{"compound": "Zr4InN2", "space_group": "Cmcm", "method": "r²SCAN", "field gradient Vzz (In) [×10²¹ V/m²]": 9.21, "field gradient's asymmetry (In)": 0.03, "quadrupole coupling size (In) [MHz]": 172, "highest NQR line (In) [MHz]": 28.6, "field gradient Vzz (N) [×10²¹ V/m²]": -0.91, "field gradient's asymmetry (N)": 0.81}